DFT results

Crystal, Symmetry, Case, Method, Isomer shift against InSb (Sb) [mm/s], Quadrupole coupling (Sb) [mm/s], Field gradient Vzz (Sb) [×10²¹ V/m²], Field gradient's asymmetry (Sb)
NiSnSbO6, #15, 121Sb Mössbauer parameters, DFT (r2SCAN), 7.69, 2.95, 6.73, 0.98
Sr2InSbP, #11, 121Sb Mössbauer parameters, r2SCAN+rVV10, 0.40, 7.70, -17.6, 0.06
Sc4InSbN2, #187, 121Sb Mössbauer parameters, DFT (r2SCAN), -0.39, 13.44, -30.7, 0.00
KCd2SbBr8, #10, 121Sb Mössbauer parameters, r2SCAN+rVV10, -9.45, -2.71, 6.19, 0.05
MnSbSe3, #62, 121Sb Mössbauer parameters, r2SCAN+rVV10, -5.57, 6.48, -14.8, 0.20
La4Bi2SbTe, P2/m, 121Sb Mössbauer spectrum, r2SCAN+rVV10, 1.13, -0.66, 1.50, 0.70
NaCl-type PuSb, -, 121Sb Mössbauer parameters, r2SCAN+rVV10, 1.17, 0.16, -0.36, 0.00
MnSbO, #129, 121Sb Mössbauer parameters, r2SCAN+rVV10, -1.65, 11.88, -27.1, 0.06
Hf6TiSb2, #189, 121Sb Mössbauer parameters, DFT (r2SCAN), 2.35, -0.64, 1.47, 0.00
RbSbCl4, #14, 121Sb Mössbauer parameters, r2SCAN+rVV10, -7.03, 9.18, -20.9, 0.19
FrSbO(OH)4, #2, 121Sb Mössbauer parameters, DFT (r2SCAN), 8.15, -2.22, 5.05, 0.89
La5PtSb2, #55, 121Sb Mössbauer parameters, r2SCAN+rVV10, 1.47, 1.61, -3.66, 0.32
Y4SbTe3, #65, 121Sb Mössbauer parameters, r2SCAN+rVV10, 1.77, 0.43, -0.97, 0.25
Ta2Rh2GaSb, #122, 121Sb Mössbauer parameters, DFT (r2SCAN), 2.94, -0.73, 1.65, 0.00
LaNi2Sb2, #12, 121Sb Mössbauer parameters, DFT (r2SCAN), 1.45, -10.54, 24.0, 0.05
K2AuSbBr6, #1, 121Sb Mössbauer parameters, r2SCAN+rVV10, -9.00, -1.39, 3.17, 0.12